First-principles data

1. Zr2NbCo2 intermetallic (space group Immm): PET-OMat-S (machine-learned potential) (remark: without LO-TO splitting) highest optical phonon frequency at Γ 236 cm^-1